Simulation summary

We ran transition-state theory on optB88-vdW//r²SCAN+rVV10 on the reaction O-H* + WCl5 → O-WCl4* + HCl on OH-covered Cu₂O(100) (5.6 bridging OH per nm²), a model for native Cu oxide (1.43 nm² slab cell, gas phase at 10 Pa) (remark: r2SCAN+rVV10 missed its lab check on sticking probabilities; a lower, reacted state exists; an electron probably moves on adsorption; includes a rearrangement of the surface; with estimated vibrations) and found that its log10(net TOF / s⁻¹) at 150 °C, without competing reactions is 4.1, its log10(net TOF / s⁻¹) at 250 °C, without competing reactions is 4.1, its log10(net TOF / s⁻¹) at 350 °C, without competing reactions is 4.0 and its log10(net TOF / s⁻¹) at 450 °C, without competing reactions is 4.0.
When the conversion of adsorbed CH₂C(CH₂)CH₂O and adsorbed oxygen into adsorbed CH₂C(CH)CH₂O and adsorbed OH on Ru(101̄5) is calculated with harmonic transition-state theory on r²SCAN+rVV10//rev-vdW-DF2 (remark: the same calculation in rev-vdW-DF2 missed its lab check on barriers), the log10 of the forward rate constant in site⁻¹ s⁻¹ at 200 °C and unit coverages is -3.1, the log10 of the forward rate constant in site⁻¹ s⁻¹ at 300 °C and unit coverages is -0.3, the log10 of the forward rate constant in site⁻¹ s⁻¹ at 400 °C and unit coverages is 1.7 and the log10 of the reverse rate coefficient in s⁻¹ per surface site at 300 °C, for unit coverages of the reacting species is 1.5.
When Mn segregant at the Ta-terminated Rh(111)/WC-type TaN(0001) coincidence interface (Γ = 1/1.00 atoms/nm², 16:13 interface supercell, twisted by 13.9°, TaN lattice strained 1.5% and 1.5%) is calculated with DFT (PBEsol) (remark: the same calculation in r2SCAN missed its lab check; an idealized interface, with no sites tried inside the TaN; the conductor would break within itself first), the change in Griffith work of interfacial separation per solute atom (Rice-Wang, negative if embrittling), solute on the TaN fracture surface is 1.11 eV.
When an O atom (bonded to 2 In, 1 Ga and 1 Zn; 3.71 Å from the defect) at interstitial H (charge -1; as a hydroxyl; nearest metals Zn at 2.5 Å, Ga at 2.5 Å, In at 2.7 Å, In at 2.8 Å and Ga at 3.0 Å) in a-InGaZnO (In:Ga:Zn = 3:2:1) is calculated with DFT (r2SCAN) (remark: not checked against measurements; a learned potential made the glass; metals trap two of the electrons, and in HSE06 such forms are almost never as stable as charge +1; without the cell's charged background, about 0.2 eV higher per unit of positive charge; with the core hole its sign may differ), the initial-state O 1s core-level binding energy shift relative to the O average in the defect-free film is -0.45 eV and the O 1s BE shift (initial state only, same atom, defective minus pristine) is -0.15 eV.
We ran rev-vdW-DF2//r²SCAN+rVV10 on the reaction Mo(CO)6 → Mo(CO)5* + CO* on clean molybdenum (110) surface (cell footprint 1.12 nm²) (remark: r2SCAN+rVV10 missed its lab check on barriers; a higher saddle may lie on the way) and found that its ΔE‡ relative to the separated reactants is -4.62 eV.
When rutile-phase TiO₂ doped substitutionally with 2 Al in place of Ti and interstitially with 2 Li per 8 formula units (lowest-energy arrangement identified, zero stress, space group C2, ideal rutile cell setting with a ≤ b) is calculated with DFT (PBEsol) (remark: not checked against measurements), the a-axis lattice constant is 4.635 Å, the b-axis length is 4.752 Å, the c-axis length is 2.882 Å, the cell volume per formula unit is 31.74 Å^3 and the greatest deviation of any interaxial angle from 90° is 1.2 deg.
When the reaction RuCp2 → C10H9Ru* + H* (by C-H scission; RuCp2 = bis(cyclopentadienyl)ruthenium) at a full inhibitor layer of acetic acid (bound by AcOH → C2H3O2* + ½ H2; 6.7 per nm²), less one molecule per cell, on clean copper (111) surface (cell footprint 1.48 nm²) is calculated with r²SCAN+rVV10 (remark: not checked against measurements; the inhibitors move aside, over an unknown barrier), the reaction energy from the separated reactants to the adsorbed products is 1.40 eV.
When the polar Pca2₁ phase of ZrO₂ with 6.25 cat.% Ge (+1% biaxial strain relative to the polar phase's (111) plane, lowest-energy orientation for this phase, one Zr₃₀Ge₂O₆₄ SQS cell) is calculated with HSE06 on r²SCAN+rVV10 geometries (remark: not checked against measurements), the energy relative to the polar orthorhombic Pca2_1 film is 0.0 meV per formula unit.
When rutile TiO2 with 1 Zr for Ti in 8 formula units ((101) film clamped to the lattice of MoO2, space group P1, the ideal rutile cell's axes) is calculated with DFT (LDA) (remark: not checked against measurements; for one orientation of the dopants; undoped rutile TiO2 comes out much too soft; includes local shifts around the defects), the average Ti polar off-centering along a is 0.015 Å, the mean polar off-centring of titanium along the b axis is 0.041 Å and the mean Ti polar displacement ⟨u_c⟩ is 0.003 Å.
We ran HSE06 (partly with r²SCAN force constants) + T-matrix and Boltzmann transport on W on C's site in 3C-SiC (space group F-43m) (charge +2, W relaxed off the site, no free-carrier scattering, 1e20 defects/cm³) (remark: the same calculation in r2SCAN missed its lab check on dopants that give free carriers; from a small supercell, whose images affect the defect strongly) and found that its mode-averaged phonon scattering rate at 2 THz due solely to defect-induced mass disorder is 4.0 ns⁻¹, its mode-averaged phonon scattering rate at 3 THz due solely to defect-induced mass disorder is 50 ns⁻¹, its mode-averaged phonon scattering rate at 4 THz due solely to defect-induced mass disorder is 710 ns⁻¹, its mode-averaged phonon scattering rate at 6 THz due solely to defect-induced mass disorder is 140 ns⁻¹, its mode-averaged phonon scattering rate at 8 THz due solely to defect-induced mass disorder is 67 ns⁻¹ and its mode-averaged phonon scattering rate at 12 THz due solely to defect-induced mass disorder is 78 ns⁻¹.
We ran HSE06 + a hydrogenic model with r²SCAN's band mass on an Alᵢ center in beta-moly disilicide (remark: an unsure finite-size correction; a lower state may be missing; the guest may have taken a host atom's site; this method missed its lab check) and found that its ε(1+/0) − E_v is 0.54 eV and its E_c − ε(1+/0) is 0.00 eV.
We ran B2GP-PLYP-D3(BJ)//ωB97X-D3(BJ) on the gas-phase bond fission of WOCl₄(AsH₃) yielding WCl₄(AsH₃) + O (remark: not checked against measurements) and found that its bond dissociation energy at 0 K is 6.11 eV.
We ran r²SCAN molecular dynamics on the recoil ejection of OH from the surface of hydroxylated monoclinic HfO2(001), with 7.6 bridging OH per nm² (kick along the outward normal to the group OH as a whole, which has 2 O-Hf bonds to the surface and whose O lies 0.51 Å below the highest atom, 1.06 nm² cell at 0 K, one trajectory after a recoil of 7.952 eV) and found that its kinetic energy of OH along the surface normal at t = 5.79 fs is 6.92 eV, its kinetic energy of OH along the surface normal at t = 12.15 fs is 5.26 eV, its kinetic energy of OH along the surface normal at t = 19.34 fs is 3.93 eV, its kinetic energy of OH along the surface normal at t = 26.09 fs is 3.11 eV, its kinetic energy of OH along the surface normal at t = 35.02 fs is 2.42 eV and its kinetic energy of OH along the surface normal at t = 45.38 fs is 1.95 eV.
We ran LAK + Landauer transport on the 78-degree asymmetric boundary joining the (1 2̄ 4) and (1̄ 0 1) faces of two FeB-type TiSi grains (remark: the same calculation in r2SCAN missed its lab check on pure metals' clean boundaries; a lower structure may exist) and found that its AR is 7.09 fΩ m², its average electron reflection coefficient, incident from the (1 2̄ 4) grain is 63.0 %, its average electron reflection coefficient, incident from the (1̄ 0 1) grain is 61.8 % and its Landauer conductance per unit area is 0.08806 ×10¹⁵ S/m².
When an O atom (bonded to 3 In at 2.09 to 2.17 Å) in In₂O₃ (amorphous) (sample 3, generated by quenching, no defect introduced) is calculated with r²SCAN with semicore states (remark: such values missed their lab check; a learned potential made the glass), the ¹⁷O QCC (C_Q) is 4.94 MHz.
We ran rev-vdW-DF2//r²SCAN+rVV10 on the reaction O-H* + Hf(MeCp)2Me(OMe) → O-Hf(MeCp)2(OMe)* + CH4 (Hf(MeCp)2Me(OMe) = methoxo(methyl)bis(methylcyclopentadienyl)hafnium) on non-crystalline SiO₂ with 4.1 surface OH groups per square nanometer (cell footprint 1.45 nm²) (remark: r2SCAN+rVV10 missed its lab check on barriers; a lower path may exist; one patch of a glass that a learned potential made; the reference surface relaxed to a lower form; the slab has a lower form) and found that its energy barrier with respect to the adsorbed state is 0.73 eV and its ΔE‡ relative to the separated reactants is -0.72 eV.